(Mg, Ta) co-doped BaTiO₃ perovskite (1 Mg and 2 Ta on Ti sites per 8 f.u.), lowest-energy arrangement identified, zero stress, space group Cm (No. 8) by r²SCAN+rVV10 (remark: not checked against measurements) → effective number of neighbours coordinating magnesium 6, largest deviation of Mg from its ideal lattice site 0.03 angstrom, ⟨Ta–X⟩ bond length 1.992 angstrom, length of the shortest bond to any tantalum atom 1.940 angstrom, effective number of neighbours coordinating tantalum 5.9, largest deviation of Ta from its ideal lattice site 0.06 angstrom
charge-compensated Mg-doped tetragonal Hf₀.₅Zr₀.₅O₂ (P42/nmc) with Mg on 3.12% of cation sites and vacancies on 1.56% of O sites, epitaxially strained to the (111) plane of the polar phase at 0% biaxial strain, in its own lowest-energy orientation, single Zr₁₆Hf₁₅MgO₆₃ SQS by r²SCAN+rVV10 → effective number of nearest neighbors of Mg 4.8, mean interatomic distance from Mg to its bonded neighbors 2.079 angstrom, effective number of nearest neighbors of Hf 6.6, mean interatomic distance from Hf to its bonded neighbors 2.134 angstrom, effective number of nearest neighbors of Zr 6.7, mean interatomic distance from Zr to its bonded neighbors 2.153 angstrom
tetragonal (P42/nmc) HfO2 with Mg on 9.38% of the cation sites and compensating vacancies on 4.69% of the O sites, stress-free, one quasi-random Hf29Mg3O61 cell by r²SCAN+rVV10 (remark: the tetragonal cell is distorted, and is tetragonal only on average; nearer to cubic than to tetragonal) → effective number of nearest neighbors of Mg 5.3, mean interatomic distance from Mg to its bonded neighbors 2.114 angstrom, effective number of nearest neighbors of Hf 6.7, mean interatomic distance from Hf to its bonded neighbors 2.130 angstrom, effective number of nearest neighbors of O 3.5, mean interatomic distance from O to its bonded neighbors 2.132 angstrom
MgO:Be (rock salt, 4 Be_Mg in 16 f.u.), coherent (001) epilayer on VN, single SQS cell with P1 symmetry by r²SCAN+rVV10 (remark: not checked against measurements) → effective number of neighbours coordinating magnesium 5.8, largest deviation of Mg from its ideal lattice site 0.24 angstrom, largest deviation of O from its ideal lattice site 0.29 angstrom
charge-compensated Mg-doped tetragonal HfO₂ (P42/nmc) with Mg on 3.12% of cation sites and vacancies on 1.56% of O sites, epitaxially strained to the (001) plane of the polar phase at 0% biaxial strain, in its own lowest-energy orientation, single Hf₃₁MgO₆₃ SQS by r²SCAN+rVV10 (remark: the tetragonal cell is distorted, and is tetragonal only on average; the atoms moved further after the cell was relaxed, which leaves some stress) → effective number of nearest neighbors of Mg 4.9, mean interatomic distance from Mg to its bonded neighbors 2.067 angstrom, effective number of nearest neighbors of Hf 6.5, mean interatomic distance from Hf to its bonded neighbors 2.125 angstrom, effective number of nearest neighbors of O 3.3, mean interatomic distance from O to its bonded neighbors 2.125 angstrom
monoclinic (P21/c) Hf0.5Zr0.5O2 with Mg on 3.12% of the cation sites, compensating vacancies on 1.56% of the O sites and uncompensated vacancies on 3.12% of the O sites, stress-free, one quasi-random Zr16Hf15MgO61 cell by r²SCAN+rVV10 → effective number of nearest neighbors of Mg 5.8, mean interatomic distance from Mg to its bonded neighbors 2.128 angstrom, effective number of nearest neighbors of Hf 6.5, mean interatomic distance from Hf to its bonded neighbors 2.119 angstrom, effective number of nearest neighbors of Zr 6.4, mean interatomic distance from Zr to its bonded neighbors 2.137 angstrom
MgO:Be (rock salt, 5 Be_Mg in 16 f.u.), P1, one SQS, σij = 0 by r²SCAN+rVV10 (remark: not checked against measurements) → effective number of neighbours coordinating magnesium 5.6, largest deviation of Mg from its ideal lattice site 0.25 angstrom, largest deviation of O from its ideal lattice site 0.38 angstrom
MgO:Be (rock salt, 2 Be_Mg in 16 f.u.), one quasi-random cell, (001) film at 0% biaxial strain, space group Cm by r²SCAN+rVV10 (remark: not checked against measurements) → effective number of neighbours coordinating magnesium 5.9, largest deviation of Mg from its ideal lattice site 0.12 angstrom, largest deviation of O from its ideal lattice site 0.20 angstrom
Hf₀.₅Zr₀.₅O₂ with the monoclinic P21/c structure, Mg acceptors on 6.25% of the cation sublattice, O-site vacancies (3.12%) providing charge compensation, epitaxially strained to the (001) plane of the polar phase at -2% biaxial strain, in its own lowest-energy orientation, single Hf₁₅Zr₁₅Mg₂O₆₂ SQS by r²SCAN+rVV10 → effective number of nearest neighbors of Mg 5.8, mean interatomic distance from Mg to its bonded neighbors 2.087 angstrom, effective number of nearest neighbors of Hf 6.5, mean interatomic distance from Hf to its bonded neighbors 2.102 angstrom, effective number of nearest neighbors of Zr 6.5, mean interatomic distance from Zr to its bonded neighbors 2.115 angstrom
monoclinic ZrO₂, space group P21/c, with Mg on 3.12% and Mo on 3.12% of cation sites, zero stress, one Zr₃₀MgMoO₆₄ special quasirandom structure (SQS) by r²SCAN+rVV10 → effective number of nearest neighbors of Mg 6.0, mean interatomic distance from Mg to its bonded neighbors 2.140 angstrom, effective number of nearest neighbors of Zr 6.7, mean interatomic distance from Zr to its bonded neighbors 2.138 angstrom, effective number of nearest neighbors of Mo 5.9, mean interatomic distance from Mo to its bonded neighbors 1.956 angstrom
HfO₂ with the monoclinic P21/c structure, Mg acceptors on 6.25% of the cation sublattice, O-site vacancies (3.12%) providing charge compensation, zero stress, one Hf₃₀Mg₂O₆₂ special quasirandom structure (SQS) by r²SCAN+rVV10 → effective number of nearest neighbors of Mg 5.7, mean interatomic distance from Mg to its bonded neighbors 2.104 angstrom, effective number of nearest neighbors of Hf 6.6, mean interatomic distance from Hf to its bonded neighbors 2.119 angstrom, effective number of nearest neighbors of O 3.4, mean interatomic distance from O to its bonded neighbors 2.120 angstrom
Hf₀.₅Zr₀.₅O₂ with the monoclinic P21/c structure, Mg acceptors on 6.25% of the cation sublattice, O-site vacancies (3.12%) providing charge compensation, zero stress, one Hf₁₅Zr₁₅Mg₂O₆₂ special quasirandom structure (SQS) by r²SCAN+rVV10 → effective number of nearest neighbors of Mg 5.7, mean interatomic distance from Mg to its bonded neighbors 2.107 angstrom, effective number of nearest neighbors of Hf 6.6, mean interatomic distance from Hf to its bonded neighbors 2.120 angstrom, effective number of nearest neighbors of Zr 6.5, mean interatomic distance from Zr to its bonded neighbors 2.133 angstrom